Calculated properties

At the r2SCAN+rVV10 level, amorphous Zn0.5Ge0.3In0.2O1.4 (remark: a learned potential made the glass; this method failed its lab check; its conductivities tend to be low) shows a kAF (T = 600 K) of 0.746 W/m·K.
At the r2SCAN level, amorphous Sr37Al21Si21Ta21 oxide (remark: a learned potential made the glass) shows a computed band gap Eg including band-tail states of 3.964 eV.